DFT results

With PBEsol on HSE06 geometries, we obtain for vanadium (V, which isn't a vacancy) on Ge's site in rutile GeO2 (P42/mnm) (charge 0, spin 1/2, about D2h symmetry, nucleus: Ge with 6 O at 1.88 to 1.91 Å, 3.43 Å from the atom with the most spin, mean of 4 alike) (remark: the isotropic part lacks core polarization) an a_iso(⁷³Ge) of -9.72 MHz and an anisotropic ⁷³Ge hyperfine coupling constant b (A∥ = a + 2b) of -0.28 MHz.